First-principles data

[LAK on r²SCAN geometries] low-density a-InGaZnO₄ (ρ = 5.53 g/cm³), O atom (bonded to 1 In and 2 Ga; 2.97 Å from the defect) at an O vacancy holding one H (charge -1; as H on metal; the missing O was bonded to 2 In and 1 Ga; nearest metals Ga at 2.0 Å, In at 2.6 Å, In at 2.9 Å, Ga at 2.9 Å and Zn at 3.3 Å) (remark: such values missed their lab check; a learned potential made the glass; metals trap two of the electrons, and in HSE06 such forms are almost never as stable as charge +1): C_Q (e²qQ/h) of ¹⁷O = 4.34 MHz